| Compound | Space group | System | Theory | Result | experiment |
|---|---|---|---|---|---|
| Li2PbO3 | C2/c | - | DFT-HSE06 | computed band-gap energy 2.40 eV | - |
| antifluorite Li2Te | - | - | DFT-r2SCAN | ΔHf -1.20 eV/atom | formation enthalpy = -85 kcal/mol (298 K) |
| K2Mg(CO3)2 | R-3m | temperature: 300 | Boltzmann equation in PBEsol | mean κL at 300 K (BTE, PBEsol) 1.79 W/m-K | - |
| RbLuTe2 | R-3m | - | r²SCAN+rVV10 | ΔHf -1.57 eV/atom | - |
| SmPt2Si2 | P4/nmm | - | DFT-r2SCAN | ΔHf -1.19 eV/atom | - |
| Ba2YNbO6 | I4/m | - | DFT-r2SCAN | ΔHf -3.40 eV/atom | - |
| KInO2 | R-3m | - | DFT-r2SCAN | computed band-gap energy 2.84 eV | - |
| Hf2InC MAX phase | P6_3/mmc | - | DFT-r2SCAN | average volume per atom 17.6 Å³ per atom | - |